| compound | case | theory | average Bader charge of 5 Be atoms 2.8 Å from the defect center [e] | average Bader charge of 2 O atoms 3.1 Å from the defect center [e] |
|---|---|---|---|---|
| alpha-BeO | lithium incorporated on the beryllium sublattice neighboring hydrogen at an interstitial site, net charge 0 e | r2SCAN meta-GGA | 1.72 | -1.72 |